A (100)-oriented surface of NPtScTi2 (I4/mcm, no. 140) (11.4 Å film) was studied in HISS (remark: doubtful: it includes the strain energy of another functional's geometry), where its surface energy equals 2.2 J/m2. Within PET-OMat-S (machine-learned potential), Sc8Se3Te (Amm2, no. 38) is found to have a shear modulus (Hill average) of 42.78 GPa, a Young's modulus (Hill average) of 107.7 GPa, a highest zone-centre vibration of the computed cell of 298.2 cm⁻¹, an energy of mixing from Sc2Te and Sc2Se in the I4/mmm structure of 14.64 meV/atom, a Poisson's ratio (Hill average) of 0.259 and a longitudinal speed of sound in a polycrystal of 5.185 km/s. Within hybrid DFT (HSE06), a (010)-oriented surface of Al6Co5Ru (Cmmm, no. 65) (18.1 Å film) is found to have a theoretical band gap of 0.0 eV. Within DFT (PBEsol), BiCuZn (F-43m, no. 216) is found to have a formation energy of 0.1 eV/atom. Within SG4, a (100)-oriented surface of Au2SnSrZn (I-4m2, no. 119) (11.0 Å film) (remark: doubtful: it includes the strain energy of another functional's geometry) is found to have a surface energy of 0.9 J/m2. A (001)-oriented surface of EuNiSi2 (Cmcm, no. 63) (8.0 Å film) was studied in hybrid DFT (HSE06) (remark: not the ground state), where its theoretical band gap equals 0.0 eV. A Sn_Ge center in GeMgY (I4/mmm, no. 139) (1 in 10) was studied in DFT (LDA), where its density of states within about 0.4 eV of the Fermi level equals 0.361 states/eV per atom. Within HISS, the (110) surface of Mo5Pt4 (I4/mmm) (17.7 Å film) is found to have a density of states within about 0.2 eV of the Fermi level of 0.650 states/eV per atom.